Calculated properties

Within HSE06, Zn5CdB2P2O14 (space group P1) (remark: doubtful: it includes the strain energy of another functional's geometry) is found to have an energy of mixing from Zn3BPO7 and Cd3BPO7 in the Cm structure of 0.942 meV/atom.